Ag3CuIn8 in C222 / PET-OMat-S (machine-learned potential) (remark: doubtful: it relaxed to a cell whose proportions differ from the given one's by over 8%; without LO-TO splitting) / highest optical phonon frequency at Γ: 151 1/cm
KLiTa2O6 in R3 / DFT-PBE / effective mass of electrons: 0.64 mₑ